First-principles data

| formula | system | method | remark | result |
|---|---|---|---|---|
| clean cobalt (0001) surface | reaction [C6H17N2Si]* + CoCp2 → C5H5* + [C6H17N2Si]Co(C5H5)* (CoCp2 = bis(cyclopentadienyl)cobalt) at a full inhibitor layer of bis(dimethylamino)dimethylsilane (bound by SiMe2(NMe2)2 → SiC6H17N2* + ½ H2; 0.7 per nm²), lateral cell area: 1.47 nm² | rev-vdW-DF2//r2SCAN+rVV10 | not checked against measurements | transition-state energy (relative to the separated reactants) 0.30 eV; activation barrier (from the adsorbed state) 1.35 eV; reaction energy (from the separated reactants to the adsorbed products) -0.67 eV |
| SiO2/Si(001) | Si atom (bonded to 3 O at 1.62 to 1.63 Å and 1 Si at 2.48 Å; 1.2 Å from the defect's centre; 4.9 Å into the amorphous SiO2 from the interface) at an O vacancy (charge 0; 3.9 Å into the amorphous SiO2 from the interface) in a stack | HSE06 ΔSCF | atoms' shifts narrowly missed their lab check; one small model of the interface; the frozen core made Si's shifts 12% too large in test molecules; includes this model's interface dipole | core-level Si 2p binding-energy shift (relative to the mean line inside the Si without the defect) 3.42 eV |
| gaseous SeMe(NHMe) | name: methyl(methylamido)selenium | B2GP-PLYP-D3(BJ)//ωB97X-D3(BJ) | not checked against measurements | vertical ionization energy 8.45 eV; adiabatic ionization energy 7.46 eV |
| OH on NiAl(110) with mixed Al/Ni termination | simulation cell of 0.94 nm² in the surface plane | RPBE//rev-vdW-DF2 | not checked against measurements; the surface itself rearranges | mean formation energy per adsorbate (12.8 per nm², against H2O(g) and H2(g)) -0.45 eV; mean formation energy per adsorbate (14.9 per nm², against H2O(g) and H2(g)) -0.40 eV |